We ran PET-OMat-S (machine-learned potential) on CoCu₇ (space group Fm3̄m) (remark: not the ground state) and found that its G_VRH is 52.74 GPa, its aggregate Young's modulus Y (VRH) is 141.3 GPa, its c11 is 182.5 GPa, its c12 is 129.2 GPa, its c44 is 83.09 GPa and its ν_VRH is 0.340.
When NbAu₃Zn₂ (space group P4/mmm) is calculated with PET-OMat-S (machine-learned potential), the G_VRH is 34.87 GPa, the aggregate Young's modulus Y (VRH) is 95.81 GPa, the c11 is 167.7 GPa, the c12 is 99.92 GPa, the c13 is 117.3 GPa and the c33 is 136.9 GPa.
We ran MACE-MPA-0 (machine-learned potential) on Ba₃Ni (space group Cmmm) and found that its G_VRH is 4.76 GPa, its aggregate Young's modulus Y (VRH) is 12.67 GPa, its ν_VRH is 0.332, its aggregate compressional wave velocity V_P is 2.200 km s⁻¹, its isotropic aggregate V_S is 1.104 km s⁻¹ and its θ_D from elastic constants is 100.0 K.
We ran PET-MAD-S 1.6+D3(BJ) (machine-learned potential) on HfS2I2 (space group P-1) and found that its G_VRH is 12.15 GPa, its aggregate Young's modulus Y (VRH) is 30.04 GPa and its ν_VRH is 0.237.
When Ba₂MgF₆ (space group I4/mmm) is calculated with PET-MAD-S 1.6 (machine-learned potential), the G_VRH is 38.50 GPa, the aggregate Young's modulus Y (VRH) is 97.06 GPa, the c11 is 138.6 GPa, the c12 is 32.44 GPa, the c13 is 42.95 GPa and the c33 is 98.44 GPa.
When Fe3Co3Ni (space group I4mm) is calculated with EAM (force field), the G_VRH is 47.35 GPa, the aggregate Young's modulus Y (VRH) is 128.2 GPa, the c11 is 246.6 GPa, the c12 is 56.39 GPa, the c13 is 137.6 GPa and the c33 is 157.2 GPa.
We ran SevenNet-0 (machine-learned potential) on TaAu3 (space group Pmmn) (on the lattice of ZrAu3) and found that its G_VRH is 5.58 GPa, its aggregate Young's modulus Y (VRH) is 16.49 GPa, its ν_VRH is 0.477, its aggregate compressional wave velocity V_P is 2.721 km s⁻¹, its isotropic aggregate V_S is 0.573 km s⁻¹ and its θ_D from elastic constants is 73.28 K.
We ran DFT-PBEsol on CdInSbSe (space group R3m) and found that its G_VRH is 18.02 GPa, its aggregate Young's modulus Y (VRH) is 47.75 GPa, its c11 is 74.22 GPa, its c12 is 33.21 GPa, its c13 is 29.11 GPa and its c33 is 78.65 GPa.
We ran MACE-MPA-0 (machine-learned potential) on Bi₁₂ZrO₂₀ (space group I23) and found that its G_VRH is 13.50 GPa, its aggregate Young's modulus Y (VRH) is 36.56 GPa, its c11 is 94.96 GPa, its c12 is 15.17 GPa, its c44 is 5.17 GPa and its ν_VRH is 0.354.
We ran PET-OMat-S (machine-learned potential) on Mn2CoPtNi2 (space group P4mm) and found that its G_VRH is 44.67 GPa, its aggregate Young's modulus Y (VRH) is 124.2 GPa, its c11 is 215.8 GPa, its c12 is 171.3 GPa, its c13 is 183.3 GPa and its c33 is 188.2 GPa.
When Hg₅CdS₃Se₃ (space group P3m1) is calculated with PET-OMat-S (machine-learned potential), the G_VRH is 15.12 GPa, the aggregate Young's modulus Y (VRH) is 40.78 GPa, the c11 is 65.56 GPa, the c12 is 37.89 GPa, the c13 is 29.61 GPa and the c33 is 78.12 GPa.
When Nb₆Ga₂C (space group I4/mmm) is calculated with PET-OMat-S (machine-learned potential), the G_VRH is 52.25 GPa, the aggregate Young's modulus Y (VRH) is 142.2 GPa, the c11 is 222.3 GPa, the c12 is 150.5 GPa, the c13 is 138.2 GPa and the c33 is 233.7 GPa.
We ran DFT-r2SCAN on MgAl₂GeO₆ (space group R3) and found that its G_VRH is 137.1 GPa, its aggregate Young's modulus Y (VRH) is 342.2 GPa, its c11 is 435.4 GPa, its c12 is 155.5 GPa and its c13 is 110.2 GPa.
When ordered In₀.₄Ga₀.₆As₀.₄P₀.₆ (space group Imm2) is calculated with SevenNet-0 (machine-learned potential), the G_VRH is 26.28 GPa, the aggregate Young's modulus Y (VRH) is 68.91 GPa, the ν_VRH is 0.311, the theoretical Vickers hardness (H_v, empirical model) is 3.968 GPa, the aggregate compressional wave velocity V_P is 4.507 km s⁻¹ and the isotropic aggregate V_S is 2.360 km s⁻¹.
When Nb₂Mo₃Ru₃ (space group Cmmm) is calculated with PET-OMat-S (machine-learned potential), the G_VRH is 61.19 GPa, the aggregate Young's modulus Y (VRH) is 169.0 GPa, the ν_VRH is 0.381, the aggregate compressional wave velocity V_P is 5.577 km s⁻¹, the isotropic aggregate V_S is 2.442 km s⁻¹ and the θ_D from elastic constants is 327.7 K.
When Rh₂Ni₄In₇Sn (space group Pm) is calculated with PET-OMat-S (machine-learned potential), the G_VRH is 22.86 GPa, the aggregate Young's modulus Y (VRH) is 63.10 GPa, the ν_VRH is 0.380, the aggregate compressional wave velocity V_P is 3.784 km s⁻¹, the isotropic aggregate V_S is 1.664 km s⁻¹ and the θ_D from elastic constants is 207.5 K.